1. Zn substituting for Ni at the Σ5 (310)[001] symmetric tilt grain boundary in NiAl with the CsCl structure, on the Ni site under the strongest compression, 1 solute/0.78 nm²: r2SCAN meta-GGA (remark: not checked against measurements) ΔE_seg from a substitutional site in bulk NiAl (negative = attractive) 0.01 eV